First-principles data

We ran MACE-MPA-0 (machine-learned potential) on CsGeBrI2 [Cm] and found that its Voigt–Reuss–Hill shear modulus is 5.32 GPa, its isotropic Young's modulus in the Voigt–Reuss–Hill (VRH) scheme is 13.79 GPa, its Hill-averaged Poisson ratio is 0.295, its polycrystalline longitudinal elastic wave velocity v<sub>l</sub> is 2.129 km/s, its transverse wave speed c<sub>T</sub> in a polycrystalline solid is 1.147 km/s and its Debye temperature from elastic wave velocities is 107.8 K.